DFT results

* low-density amorphous InGaZnO4 (5.53 g/cm³), O atom (bonded to 1 In, 1 Ga and 2 Zn; 3.76 Å from the defect) at an O vacancy holding one H (charge +1; as H on metal; the missing O was bonded to 1 Ga and 2 Zn; nearest metals Ga at 1.7 Å, Zn at 2.0 Å, Ga at 3.0 Å, Zn at 3.1 Å and Ga at 3.7 Å): r2SCAN (remark: not checked against measurements; a learned potential made the glass; without the cell's charged background, about 0.2 eV higher per unit of positive charge; with the core hole its sign may differ) initial-state contribution to the O 1s binding energy shift from the average over O atoms in the defect-free film 0.22 eV, initial-state O 1s core-level shift (CLS) from the same atom's binding energy in the pristine structure 0.21 eV